| formula | space group | functional | remark | heat of formation [eV/atom] |
|---|---|---|---|---|
| ZrGa2Al3 | C2/c | DFT (LDA) | doubtful: it includes the strain energy of another functional's geometry | -0.3 |
| YZr3C2S2 | P3m1 | DFT-PBEsol | - | -1.4 |
| Ta2VN3 | R32 | DFT-HSE06 | - | -1.3 |
| Ca3Y3As2PS3 | Cm | DFT-r2SCAN | - | -2.1 |